First-principles data

Q: What does r²SCAN+rVV10 with HSE06 band edges give for P63/mmc Ti2GaC(0001) on P-31m CaSb2O6(10-11) (remark: this method failed a lab check: a barrier's change between two metals on one substrate)?
A: The electron barrier is 0.628 eV and the hole barrier is 4.18 eV.